First-principles data

With MACE-MPA-0 (machine-learned potential), we obtain for Ge₂Mo₅V (P4̄m2) a GH of 102.0 GPa, a Hill-averaged Young's modulus of 268.6 GPa, a second-order elastic constant C11 of 421.1 GPa, a second-order elastic constant C12 of 169.1 GPa, a second-order elastic constant C13 of 156.2 GPa and a second-order elastic constant C33 of 396.6 GPa.
Calculations on NiAs-type scandium monotelluride (P6₃/mmc) (biaxial ε∥ = +1%, (112̄0) plane) with hybrid DFT (HSE06) yield a min. optical phonon freq. at Γ (imag. as negative) of 118.8 cm⁻¹.
With SevenNet-l3i5 (machine-learned potential), we obtain for IrGaGe (F-43m) a min. optical phonon freq. at Γ (imag. as negative) of 139.6 cm⁻¹.
With hybrid DFT (HSE06), we obtain for AgGa₂LiS₄ (I4̄2m) (+2.4% equibiaxial strain in (001), other strain components zero) a min. optical phonon freq. at Γ (imag. as negative) of 62.47 cm⁻¹.
Calculations on AuGaS₂ (P4₂/m) with DFT (PBEsol) yield a min. optical phonon freq. at Γ (imag. as negative) of 49.18 cm⁻¹, a mean clamped-ion dielectric constant of 4.737, a n∞ (orientational average) of 2.176 and a double refraction (ne − no) of 0.122.
Calculations on Pt2Mo-type MoNi₂ (biaxial ε∥ = -3%, (001) plane) with hybrid DFT (HSE06) yield a DOS within ~0.2 eV of EF of 0.416 states/eV per atom, a mean magnitude of the group velocity on the Fermi surface of 5.991 10⁵ m/s, an energy difference ΔE with respect to the unstrained lattice of 34.56 meV/atom and an avg. in-plane stress (+ = tension) of -15.84 GPa.
Calculations on AgAu₄Ti (C2/m) with DFT (r2SCAN) yield an E_form of -0.22 eV/atom.
Calculations on Co₃FeS₄ (I4̄2m) with rVV10 yield a calculated band gap of 0.00 eV.
With rVV10, we obtain for Al₂Se₅Zn₂ (P3̄m1) an E_form of -0.65 eV/atom.
Calculations on GaB2As2Sb (Imm2) with DFT (PBEsol) yield a DOS within ~0.2 eV of EF of 0.185 states/eV per atom.
With DFT (r2SCAN), we obtain for ordered MgHf₀.₅Zr₀.₅N₂ (P2/m) a directionally averaged hole effective mass (harmonic mean) of 0.485 mₑ.
Calculations on AlIrPtSc (F4̄3m) with DFT (PBEsol) (remark: without LO-TO splitting) yield a highest optical phonon frequency at Γ of 299 cm⁻¹.
With hybrid DFT (HSE06), we obtain for RhSn₂ (Fm3̄m) (biaxial ε∥ = +1%, (001) plane) (remark: without LO-TO splitting) a highest optical phonon frequency at Γ of 162 cm⁻¹.
Calculations on Au₅Sn (R32) (+0.75% uniaxial deformation along [0001]) with CHGNet 0.3.0 (machine-learned potential) yield a min. optical phonon freq. at Γ (imag. as negative) of -27.36 cm⁻¹.
Calculations on Mo₄RuW (P4/mmm) with DFT (r2SCAN) yield a DOS within ~0.2 eV of EF of 0.930 states/eV per atom, a direction-averaged Drude plasma frequency of 5.139 eV, a ħω_p,ab of 5.411 eV, a bare c-axis plasma frequency ωp,c of 4.545 eV, a ρ0λ averaged over transport directions of 9.082 10⁻¹⁶ Ω m² and a basal-plane ρλ of 7.735 10⁻¹⁶ Ω m².
With ωB97X, we obtain for ZnZrF6 (R-3) (+1.6% uniaxial strain along [0001]) a calculated band gap of 13.59 eV.
With DFT (PBEsol), we obtain for CuH₂Hf₂ (I4/mmm) an E_form of -0.38 eV/atom.
Calculations on AgCu₂PS₄ (Pmn2₁) (biaxial ε∥ = +1.6%, (001) plane) with hybrid DFT (HSE06) yield a calculated Eg^dir of 2.508 eV.
With OFR2, we obtain for La₂P₄ScZr (P2/m) (fixed Y₂ScZrP₄ cell) a DOS within ~0.2 eV of EF of 0.232 states/eV per atom.
With BEEF-vdW, we obtain for Mo₂P₄TaTi (Amm2) an E_form of -0.81 eV/atom.
With DFT-LDA, we obtain for Pb2BO3Br (P321) an electron band mass of 0.95 mₑ.
Calculations on BaSn2Ge2 (I4/mmm) with DFT (PBEsol) yield an a of 4.906 Å, a lattice parameter c of 11.47 Å, a calculated density of 6.253 g cm⁻³ and an avg. NN distance rNN of 2.964 Å.
With DFT (r2SCAN), we obtain for cobalt zirconium hexafluoride (R3̄) (pressurized to 3 GPa) a total magnetic moment per atom of 0.38 μB/atom.
Calculations on TiV5Sb2 (P-4m2) with optB86b-vdW yield an E_form of -0.23 eV/atom.